DFT results

Crystal  Space group  Theory  Remark  Formation energy per atom [eV per atom]
Ag8 In1 Sn3  Imm2  r²SCAN+SOC  doubtful: it includes the strain energy of another functional's geometry  0.04
Ga3 Mg2 Ru1  R-3m  r2SCAN meta-GGA  -  -0.32
Hg2 Mg3 O6 Zn1  Pm  HSE06 hybrid DFT  -  -1.69
B4 Hf1 Ta1  Immm  MACE-MPA-0 (machine-learned potential)  -  -0.88
SrSn2  P-3m1  DFT-LDA  -  -0.59
ordered Rb0.5K0.5TlBrCl  P2/m  DFT (PBEsol)  -  -1.41
Ni1 Sb1 Sc2  Amm2  AM05  -  -0.67
Al1 Co1 Si1  P2_1/m  MS-B86bl  doubtful: it includes the strain energy of another functional's geometry  -0.40
Cu2 I4 Zn1  P-42m  r2SCAN meta-GGA  -  -0.55
Al1 C1 La1 Ti2  P4/mmm  PET-OMat-S (machine-learned potential)  -  -0.17
Cu3 Si2  R-3m  r²SCAN+SOC  -  0.12
ScAlO3  P21/m  DFT-LDA  -  -3.62
As2 Ba3 In2 P2  C2  r2SCAN meta-GGA  -  -1.05
Al1 Lu1 O6 Y2  R-3  optB86b-vdW  doubtful: it includes the strain energy of another functional's geometry  -3.60
Ca2Mg3La  P4/mmm  DFT-LDA  -  -0.13
Mo2 Nb3 Pd1  P4/mmm  r²SCAN-L  doubtful: it includes the strain energy of another functional's geometry  -0.12